Computed values

formula, symmetry, case, functional, result
Th2N2Se, No. 164, "ε = +2% along [1-100], all other strain components zero", DFT (r2SCAN), mean NN distance 2.520 Å; minimum distance from Th to its nearest neighbors 2.357 Å; largest Th–ligand distance in the first coordination shell 2.433 Å
PbB2SiO6, No. 148, same cell size and shape as PbB2GeO6, DFT (r2SCAN), "mean NN distance 1.557 Å; ⟨dNN⟩ (Si site, 6-fold coordination) 1.811 Å"
wurtzite GaN, No. 186, +6.75% shear deformation between [1-100] and [11-20], hybrid DFT (HSE06), mean NN distance 1.934 Å; minimum distance from N to its nearest neighbors 1.934 Å; largest N–ligand distance in the first coordination shell 1.960 Å
Ga2Al2PAs3, No. 160, same cell size and shape as In2Al2PAs3, DFT (r2SCAN), "mean NN distance 2.511 Å; ⟨dNN⟩ (Ga site, 4-fold coordination) 2.520 Å"